RPBE on rescaled rev-vdW-DF2 geometries predicts that Si in place of one Rh atom 0.5 Å below the Si-terminated MnP-type RhSi(011) surface (b < a < c setting, Si relaxes off-site) (remark: the same calculation in rev-vdW-DF2 missed its lab check on pure metals) has a substitution energy (Si taken from solid Si, Rh returned to solid Rh) of 1.96 eV.
BEEF-vdW on rescaled rev-vdW-DF2 geometries predicts that substitutional O at the Ni site 2.1 Å below the Al/Ni-terminated NiAl(110) surface (off-site relaxation of O) (remark: the same calculation in rev-vdW-DF2 missed its lab check on pure metals; metastable, as the impurity lies lower away from the site) has a substitution energy (O taken from gaseous H2O minus H2, Ni returned to ferromagnetic solid Ni) of 1.41 eV and a segregation energy (from the like site 4.2 Å deep, negative if this site is favored) of -0.07 eV.
RPBE on rescaled rev-vdW-DF2 geometries predicts that a single Si dopant replacing a host atom 2.1 Å under the Cu(111) surface (remark: the same calculation in rev-vdW-DF2 missed its lab check on pure metals) has a substitution energy (Si taken from solid Si, Cu returned to solid Cu) of -0.16 eV and a segregation energy (from the like site 4.1 Å deep, negative if this site is favored) of 0.08 eV.
RPBE on rescaled rev-vdW-DF2 geometries gives a single N dopant replacing a host atom 0.7 Å under the Ru(10-10) surface (off-site relaxation of N) (remark: the same calculation in rev-vdW-DF2 missed its lab check on pure metals; metastable, as the impurity lies lower away from the site) a substitution energy (N taken from gaseous NH3 minus 3/2 H2, Ru returned to solid Ru) of 2.01 eV and a segregation energy (from the like site 4.6 Å deep, negative if this site is favored) of -2.30 eV.
rev-vdW-DF2 predicts that S substituting for one Al atom at a depth of 4.9 Å in Al/Sc-terminated Al₃Sc(111) (remark: this method missed its lab check on pure metals) has a substitution energy (S taken from gaseous H2S minus H2, Al returned to solid Al) of -0.04 eV.
BEEF-vdW on rescaled rev-vdW-DF2 geometries gives Ta-doped Pt(111) (one substitutional Ta in the topmost layer) (remark: the same calculation in rev-vdW-DF2 missed its lab check on pure metals) a substitution energy (Ta taken from solid Ta, Pt returned to solid Pt) of -2.43 eV and a segregation energy (from the like site 4.6 Å deep, negative if this site is favored) of 1.09 eV.
rev-vdW-DF2 gives W in place of one Rh atom in the top plane of the Rh(100) surface (remark: this method missed its lab check on pure metals) a substitution energy (W taken from solid W, Rh returned to solid Rh) of -0.13 eV and a segregation energy (from the like site 3.7 Å deep, negative if this site is favored) of 0.75 eV.
r²SCAN predicts that Mo on W's site in amorphous Ni55W45 (mean over sites) (remark: not checked against measurements; a learned potential made the glass; only 1 site gave a value) has a substitution energy (against bulk Mo and bulk W) of -0.10 eV.
RPBE on rescaled rev-vdW-DF2 geometries predicts that Mo/Si-terminated tetragonal MoSi₂(110) with one Mo atom at 4.6 Å depth replaced by Cu (remark: the same calculation in rev-vdW-DF2 missed its lab check on pure metals) has a substitution energy (Cu taken from solid Cu, Mo returned to solid Mo) of 3.10 eV.
BEEF-vdW on rescaled rev-vdW-DF2 geometries gives P in place of one Ta atom 1.3 Å below the Al-terminated Al3Ta(110) surface (P relaxes off the site) (remark: the same calculation in rev-vdW-DF2 missed its lab check on pure metals) a substitution energy (P taken from gaseous PH3 minus 3/2 H2, Ta returned to solid Ta) of 1.74 eV and a segregation energy (from the like site 4.0 Å deep, negative if this site is favored) of -0.24 eV.
rev-vdW-DF2 predicts that substitutional I on one Al site 5.8 Å below the Al-terminated RuAl(100) surface (remark: this method missed its lab check on pure metals) has a substitution energy (I taken from gaseous HI minus ½ H2, Al returned to solid Al) of 3.05 eV.
r2SCAN+rVV10 on rescaled rev-vdW-DF2 geometries predicts that Al in place of one W atom 3.1 Å below the Si-terminated tetragonal WSi2(112) surface (remark: the same calculation in rev-vdW-DF2 missed its lab check on pure metals) has a substitution energy (Al taken from solid Al, W returned to solid W) of 2.22 eV and a segregation energy (from the like site 5.1 Å deep, negative if this site is favored) of -0.24 eV.
rev-vdW-DF2 gives Ag in place of one Mo atom 1.5 Å below the Si-terminated Mo3Si(110) surface (Ag relaxes off the site) (remark: this method missed its lab check on pure metals) a substitution energy (Ag taken from solid Ag, Mo returned to solid Mo) of 1.58 eV and a segregation energy (from the like site 4.1 Å deep, negative if this site is favored) of -1.15 eV.
BEEF-vdW on rescaled rev-vdW-DF2 geometries gives a single Mo dopant replacing a host atom 2.2 Å under the Ti(0001) surface (remark: the same calculation in rev-vdW-DF2 missed its lab check on pure metals; magnetic, but relaxed without spin) a substitution energy (Mo taken from solid Mo, Ti returned to solid Ti) of 0.40 eV.
BEEF-vdW on rescaled rev-vdW-DF2 geometries gives the Br_Si defect in the topmost plane of the Si-terminated (011) surface of PtSi (b < a < c setting, Br relaxes off-site) (remark: the same calculation in rev-vdW-DF2 missed its lab check on pure metals; metastable, as the impurity lies lower away from the site) a substitution energy (Br taken from gaseous HBr minus ½ H2, Si returned to solid Si) of -0.50 eV and a segregation energy (from the like site 5.1 Å deep, negative if this site is favored) of -3.70 eV.
RPBE on rescaled rev-vdW-DF2 geometries gives Nb in place of one Si atom 3.1 Å below the Si-terminated C54-TiSi2(111) surface (axes a < b < c) (remark: the same calculation in rev-vdW-DF2 missed its lab check on pure metals; the clean surface is partly reconstructed) a substitution energy (Nb taken from solid Nb, Si returned to solid Si) of 0.84 eV and a segregation energy (from the like site 4.4 Å deep, negative if this site is favored) of -0.56 eV.